Simulation summary

When the reaction Si-Si + H2O → Si-OH + H-Si of one molecule with one Si-Si bond in silicon-rich hydrogenated amorphous silicon nitride (SiN:H) with 13% H (modelled as Si52N56H16) (at one 2.26 Å bond picked for a low transition state, with the attacked Si bonded to 3 N and 1 Si, and the leaving Si to 3 N and 1 Si at angles of 96°, 109° and 122° to the bond, with the molecule beside it, before it reacts) is calculated with r²SCAN+rVV10 (remark: the glass is a bond-switching model), the distance between the attacked and leaving Si atoms is 2.34 Å, the distance between the attacked Si and the O of the molecule is 2.10 Å, the distance of the transferred hydrogen atom from the molecule's oxygen atom is 1.00 Å and the distance between the leaving Si and the transferred H is 4.75 Å.
When the reaction Si-Si + H2O → Si-OH + H-Si of one molecule with one Si-Si bond in a-SiO_x with x = 1.5 (simulation cell: Si<sub>44</sub>O<sub>66</sub>) (at one 2.42 Å bond picked for a low transition state and for a low product, with the attacked Si bonded to 2 O and 2 Si, and the leaving Si to 2 O and 2 Si at angles of 102°, 111° and 117° to the bond, in the product) is calculated with r²SCAN+rVV10 (remark: the glass is a bond-switching model), the distance between the attacked and leaving Si atoms is 3.57 Å, the distance between the attacked Si and the O of the molecule is 1.63 Å, the distance of the transferred hydrogen atom from the molecule's oxygen atom is 2.41 Å and the distance between the leaving Si and the transferred H is 1.48 Å.
We ran r²SCAN+rVV10 on the reaction Si-Si + H2O → Si-OH + H-Si of one molecule with one Si-Si bond in a-Si:H (10% H, H<sub>12</sub>Si<sub>108</sub> cell) (at one 2.43 Å bond picked for a low transition state and for a low product, with the attacked Si bonded to 4 Si, and the leaving Si to 4 Si at angles of 62°, 91° and 119° to the bond, in the product) (remark: a learned potential made the glass) and found that its distance between the attacked and leaving Si atoms is 3.43 Å, its distance between the attacked Si and the O of the molecule is 1.68 Å, its distance of the transferred hydrogen atom from the molecule's oxygen atom is 5.11 Å and its distance between the leaving Si and the transferred H is 1.50 Å.
We ran r²SCAN+rVV10 on the reaction Si-Si + HCl → Si-Cl + H-Si of one molecule with one Si-Si bond in hydrogenated amorphous silicon carbide (SiC:H) with 42% H (modelled as Si40C44H60) (at one 2.49 Å bond picked for a low product, with the attacked Si bonded to 1 H, 2 C and 1 Si, and the leaving Si to 3 C and 1 Si at angles of 98°, 107° and 135° to the bond, in the product) (remark: the glass is a bond-switching model) and found that its distance between the attacked and leaving Si atoms is 3.96 Å, its distance between the attacked Si and the Cl of the molecule is 2.06 Å, its distance of the transferred hydrogen atom from the molecule's chlorine atom is 2.58 Å and its distance between the leaving Si and the transferred H is 1.47 Å.